Simulation summary

## Ba2RhIrN2 (space group Pmmm)
r²SCAN results
electronic density of states at the Fermi level N(EF): 0.35 per eV per atom

## Ru6Zr2C (space group Fm-3m, no. 225)
r²SCAN results
electronic density of states at the Fermi level N(EF): 0.69 per eV per atom

## BiSn4Pd15 (space group P4/mmm, no. 123)
r²SCAN results
electronic density of states at the Fermi level N(EF): 0.18 per eV per atom

## Ga2NbTi3N2 (space group P3m1, no. 156)
r²SCAN results
electronic density of states at the Fermi level N(EF): 0.48 per eV per atom

## Ba2Ag3AlGe4 (space group P-4m2)
r²SCAN results
electronic density of states at the Fermi level N(EF): 0.37 per eV per atom

## In2MgCa2 (space group P4/mbm, no. 127)
r²SCAN results
electronic density of states at the Fermi level N(EF): 0.55 per eV per atom

## Y6P2Se3S (space group C2/m, no. 12)
r²SCAN results
electronic density of states at the Fermi level N(EF): 0.31 per eV per atom

## CuRh2Sc4 (space group R-3m, no. 166)
r²SCAN results
electronic density of states at the Fermi level N(EF): 0.62 per eV per atom

## Ba2Zn3Si4 (space group C2/m)
r²SCAN results
electronic density of states at the Fermi level N(EF): 0.11 per eV per atom

## Fe8CrNb3 (space group R3m, no. 160)
r²SCAN results
electronic density of states at the Fermi level N(EF): 0.64 per eV per atom

## Ir5CoSc6 (space group Cmmm, no. 65)
r²SCAN results
electronic density of states at the Fermi level N(EF): 0.19 per eV per atom

## Y3SrS4 (space group Cmmm, no. 65)
r²SCAN results
electronic density of states at the Fermi level N(EF): 0.39 per eV per atom

## Zn3Gd (space group Cmcm, no. 63)
r²SCAN results
electronic density of states at the Fermi level N(EF): 0.51 per eV per atom

## CoNb (space group Pnma, no. 62)
r²SCAN results
electronic density of states at the Fermi level N(EF): 0.44 per eV per atom

## Co6Fe5Mn (space group Immm, no. 71)
r²SCAN results
electronic density of states at the Fermi level N(EF): 0.18 per eV per atom

## Zn3Co8Zr (space group P3m1, no. 156)
r²SCAN results
electronic density of states at the Fermi level N(EF): 0.83 per eV per atom

## Zn12CoMg (space group C2/m, no. 12)
r²SCAN results
electronic density of states at the Fermi level N(EF): 0.24 per eV per atom

## Pt4NbCa2Ge3 (space group P-4m2, no. 115)
r²SCAN results
electronic density of states at the Fermi level N(EF): 0.69 per eV per atom

## Ti2TaNb3 (space group P-1)
r²SCAN results
electronic density of states at the Fermi level N(EF): 1.42 per eV per atom

## CoHfSi (space group Cmcm, no. 63)
r²SCAN results
electronic density of states at the Fermi level N(EF): 0.38 per eV per atom

## Mn2P (space group Pnma, no. 62)
r²SCAN results
electronic density of states at the Fermi level N(EF): 0.25 per eV per atom

## AlGa3 (space group I4/mmm, no. 139)
r²SCAN results
electronic density of states at the Fermi level N(EF): 0.36 per eV per atom

## Zn2NiHf (space group Cmcm, no. 63)
r²SCAN results
electronic density of states at the Fermi level N(EF): 0.40 per eV per atom

## Zn3Cu (space group P63/mmc, no. 194)
r²SCAN results
electronic density of states at the Fermi level N(EF): 0.20 per eV per atom

## MgNbRuIr (space group F-43m)
r²SCAN results
electronic density of states at the Fermi level N(EF): 0.026 per eV per atom

## SnMoTi2 (space group P4/mmm, no. 123)
r²SCAN results
electronic density of states at the Fermi level N(EF): 0.56 per eV per atom

## ScMgNiRh (space group F-43m)
r²SCAN results
electronic density of states at the Fermi level N(EF): 0.37 per eV per atom

## RhPtBa2O6 (space group C2/m, no. 12)
r²SCAN results
electronic density of states at the Fermi level N(EF): 0.34 per eV per atom

## RhAuAl2 (space group P4/mmm)
r²SCAN results
electronic density of states at the Fermi level N(EF): 0.35 per eV per atom

## BiAuSr (space group P63/mmc, no. 194)
r²SCAN+rVV10 results
electronic density of states at the Fermi level N(EF): 0.036 per eV per atom

## Fe12SrB6 (space group R-3m, no. 166)
r²SCAN results
electronic density of states at the Fermi level N(EF): 0.51 per eV per atom

## Au3Ag (space group P63/mmc, no. 194)
r²SCAN results
electronic density of states at the Fermi level N(EF): 0.27 per eV per atom